Computed values

Calculations on a freestanding (111) thin film (t = 1.24 nm) of TiSi₂ (No. 70) (axes labelled so that a is shortest and c longest, 20-layer slab, both surfaces Si-terminated, cut plane 0.28 Å above the next Si layer, 4.4 Cl atoms/nm² in an ordered overlayer on the upper surface, T = 300 K, transport along [101̄]) with PBEsol on rescaled r2SCAN geometries (remark: not checked against measurements; for the clean film: partly reconstructed from the ideal cut) yield a fraction of the adsorbate-free film's ballistic conductance along the same lattice direction of 0.941.
Calculations on a free-standing 0.71 nm thick (111) film of Al3Sc (Pm-3m) (3 atomic layers, with 3.5 Cl atoms/nm² adsorbed in an ordered layer on the top face, 300 K, current along [1-21]) with RPBE on rescaled r2SCAN geometries (remark: not checked against measurements; for the clean film: very sensitive to the Fermi level) yield a fraction of the adsorbate-free film's ballistic conductance along the same lattice direction of 1.04.
Calculations on a free-standing 1.14 nm thick (001) film of TaP (I41md) (8 atomic layers, unlike faces with the top one Ta-terminated, with 9 N atoms/nm² adsorbed in an ordered layer on the top face, 300 K, current along the less conductive in-plane <100> axis) with r²SCAN (remark: not checked against measurements; for the clean film: magnetic here, unlike the bulk, perhaps spuriously; for the clean film: functionals differ widely on its moments) yield a fraction of the adsorbate-free film's ballistic conductance along the same lattice direction of 1.24.